{"compound": "Ba6As3O2", "space_group": "#139", "method": "r2SCAN+rVV10", "n(O 2p) per atom summed over filled states": 5.3, "occupied O 2p band center relative to the Fermi level [eV]": -2.17}
{"compound": "Gd2SnH2", "space_group": "#139", "method": "r²SCAN", "n(Sn 5p) per atom summed over filled states": 2.9, "occupied Sn 5p band center relative to the Fermi level [eV]": -1.99, "n(H 1s) per atom summed over filled states": 1.1, "occupied H 1s band center relative to the Fermi level [eV]": -5.48}
{"compound": "Hf5Co4In", "space_group": "#123", "method": "r²SCAN", "n(Hf 5d) per atom summed over filled states": 3.2, "occupied Hf 5d band center relative to the Fermi level [eV]": -2.49, "n(Co 3d) per atom summed over filled states": 7.7, "occupied Co 3d band center relative to the Fermi level [eV]": -2.54, "n(In 5s) per atom summed over filled states": 1.0, "occupied In 5s band center relative to the Fermi level [eV]": -6.28}
{"compound": "Ag3VCl2F6", "space_group": "C2/m", "method": "r²SCAN", "n(Ag 4d) per atom summed over filled states": 9.9, "centroid of the occupied Ag 4d PDOS (E_VBM = 0) [eV]": -1.91, "n(V 3d) per atom summed over filled states": 2.6, "centroid of the occupied V 3d PDOS (E_VBM = 0) [eV]": -6.22, "n(Cl 3p) per atom summed over filled states": 5.5, "centroid of the occupied Cl 3p PDOS (E_VBM = 0) [eV]": -2.99}